Computed values

Formula & System & Method & Remark & Binding energy offset of the cobalt 2p3/2 photoemission peak from the substrate's own peak [eV] \\
\hline
clean Co(0001) surface & surface Co atom (bonded to H and 9 Co, and to N of the adsorbate; 0.2 Å above the adsorbate-free surface's top heavy atom) beside the adsorbed product of the step NMe2* → MeN=CH2* + H* (earlier: NMe2 is adsorbed alone), surface coverage 1.19 nm⁻² & RPBE ΔSCF on r²SCAN+rVV10 geometries & its lab check passed, but had no case like this; the product may have lower forms; about the mean of a spin-split line & -0.07 \\